DFT results

HSE06 ΔSCF on r2SCAN+rVV10 geometries gives a C atom (bonded to H, 2 C and Hf; one of 5 alike) of intact adsorbed HfCp(NMe2)3 on amorphous HfO2 with 6.7 F per nm² (coverage 0.84 per nm²) (remark: not checked against measurements; one small patch, and a learned potential made the glass; the surface is metastable, as it has a lower form) a C 1s ΔBE relative to C bound to H, 2 C and Hf in gaseous CpHf[N(CH3)2]3 of 0.83 eV.
PBEsol ΔSCF on r2SCAN+rVV10 geometries gives a C atom (bonded to 3 H and C; one of 10 alike) of intact adsorbed bis(N,N'-diisopropylacetamidinato)magnesium on α-cristobalite SiO2(101) surface with 4.9 single silanol groups per nm² (adsorbed at a surface density of 0.61 × 10¹⁴ per cm²) (remark: not checked against measurements; at best metastable, as a reacted form is lower) a core-level C 1s binding-energy shift (relative to C bonded to 3 H and C in gaseous Mg(iPr-amd)2, a mean over 10 such atoms) of -0.06 eV.